Calculated properties

Calculations on SnGe2As3 (C2/m) with r²SCAN+rVV10 yield a lattice vibrational free energy at 50 K of 30 meV/atom, a lattice vibrational free energy at 100 K of 25 meV/atom, a lattice vibrational free energy at 200 K of 4 meV/atom, a lattice vibrational free energy at 298 K of -28 meV/atom, a lattice vibrational free energy at 600 K of -168 meV/atom and a lattice vibrational free energy at 1000 K of -413 meV/atom.